Simulation summary

crystal; space group; case; functional; remark; result
V3Ru5; Pbam; (100) surface, 13.0 Å film; r2SCAN+SOC; -; work function 4.16 eV
Ga₄NP₃; P3m1; P(Ga)× (site 2 of 4), supercell size: 32 atoms; r²SCAN; doubtful: a label or description may not fit the structure that was computed; mean outward shift of the defect site's first shell of neighbours -0.338 Å
Ti2IrAl3; P63/mmc; neutral Ti vacancy, 36-atom cell; r2SCAN+D3(BJ)-ATM; -; "density of states within about 0.4 eV of the Fermi level 0.644 states/eV per atom; spin polarisation near the Fermi level 14.20 %; net spin moment of the cell 10.93 μB; largest spin moment on one atom 0.951 μB"
Ti₄Ir₂Ru; P1̄; -; PET-OMat-S (machine-learned potential); -; volume 15.0 Å³ per atom
monazite-type strontium selenate; -; (001) facet, 3.5 Å thick; HSE12s; -; computed smallest direct gap 6.344 eV
Y6Ga2O; Fm-3m; -; GGA-PBEsol; -; volume 22.9 Å³ per atom
FePdNi4; C2/m; (100) surface, 15.1 Å film; HSE; -; computed band gap 0.00 eV
GaAlSe₃; C2/m; -; r2SCAN+D4; doubtful; electron effective mass 0.21 electron masses
Mg6Zn3HgS2Te8; Cm; -; HSE; -; electron effective mass 0.22 electron masses
Hf₃CrAl₃Ge₂; P31m; Hfᵢ×, supercell size: 27 atoms; SCAN+rVV10; -; density of states within about 0.4 eV of the Fermi level 0.548 states/eV per atom
Co₃Pd₂Ni₃; P3m1; -; HISS; doubtful: the cells may be in different spin or electronic states, so their differences needn't come from the stated change; "density of states within about 0.4 eV of the Fermi level 0.296 states/eV per atom; spin polarisation near the Fermi level -26.92 %; largest spin moment on one atom 2.116 μB"
V₅RhPt₄; P4/mmm; -; PET-OMAD-S (machine-learned potential); -; formation energy -0.54 eV per atom
PtPS; P213; -; PET-OMat-S (machine-learned potential); -; bulk modulus 120 GPa
Nb₃Se₄; P6₃/m; Li(Nb), 1 in every 12 substituted; GGA-PBEsol; -; density of states within about 0.4 eV of the Fermi level 0.411 states/eV per atom
TiTaW₆; P4/mmm; vanadium replacing Ta, 1 in every 4 substituted; r²SCAN; -; density of states within about 0.4 eV of the Fermi level 0.590 states/eV per atom
MgB; R3̄m; (112̄0) facet, 4.7 Å thick; vdW-DF3-opt1; doubtful; density of states within about 0.2 eV of the Fermi level 0.457 states/eV per atom
Ba₄P₂O; Cmce; (110) facet, 9.7 Å thick; HISS+SOC; -; computed band gap 1.52 eV
Pt₆Cu₅Al; Cmmm; (010) facet, 17.6 Å thick; r2SCAN+SOC; -; work function 5.11 eV
USb; Pm-3m; As substituting for Sb, 1 in 16; r²SCAN; -; "density of states within about 0.4 eV of the Fermi level 1.090 states/eV per atom; spin polarisation near the Fermi level 78.36 %; net spin moment of the cell 48.21 μB; largest spin moment on one atom 2.700 μB"
MgZrRh; P4/nmm; -; r2SCAN+D3(BJ)-ATM; -; formation energy -0.56 eV per atom
CaMg₆Cu₆; C2/m; V(Cu)× (site 2 of 2), supercell size: 26 atoms; SG4; -; density of states within about 0.4 eV of the Fermi level 0.431 states/eV per atom
W₂Si; Fddd; (010) facet, 6.3 Å thick; HISS; -; work function 4.24 eV
Zr₃NbBi; C2/m; (100) facet, 10.9 Å thick; r2SCAN+SOC; -; computed band gap 0.00 eV
Ni₃AgSn₂Sb; Cm; (010) facet, 10.3 Å thick; LDA; doubtful: it includes the strain energy of another functional's geometry; surface energy 1.24 J/m²
NbMo₃Al₂C₂; P3m1; Al(Mo)× (site 3 of 3), 32-atom cell, chemical potentials of the pure elements; LDA; doubtful: it includes the strain energy of another functional's geometry; formation energy 1.05 eV
Fe₁₀Si; -; (100)-oriented slab, ~10 Å thick, outermost Fe replaced by Ru; optB88-vdW; -; magnetic moment 1.97 μB per atom
YZr₂N₃; I4/mmm; -; LDA; -; density of states within about 0.2 eV of the Fermi level 0.270 states/eV per atom
Nb₂WSi₃C₆; P3m1; Nb(W)×, 48-atom cell, chemical potentials of the pure elements; HSE; doubtful: it includes the strain energy of another functional's geometry; formation energy -1.39 eV
Ti₃Sb; I4/mcm; (101) facet, 7.0 Å thick; MS-PBEl; doubtful: it includes the strain energy of another functional's geometry; surface energy 1.60 J/m²
Mo₂Ni; I4/mcm; (101) facet, 3.7 Å thick; r²SCAN; -; work function 4.44 eV
HfRuSi; Pnma; (100) facet, 6.4 Å thick; r²SCAN; -; work function 4.67 eV
Ta₂IrAl₃; P6₃/mmc; (101̄0) facet, 8.9 Å thick; PET-OMat-S (machine-learned potential); -; surface energy 1.76 J/m²